DFT results

* Fe8Al [I4/mmm]: r2SCAN+DMFT at 600 K with a fixed double counting magnetic ions' share of the states at the poorer edge of the gap by DMFT, taken as 0 if there is no gap or a wide band sets it 0.00 %, mean lasting moment of the Fe atoms by DMFT 1.64 μB